Computed values

Na3Hg2In3Te8 (space group P-4) by evGW0@r2SCAN -> theoretical smallest direct gap 1.473 eV
SrB2C2 (space group #140) by SG4 -> volume 12 Å³/atom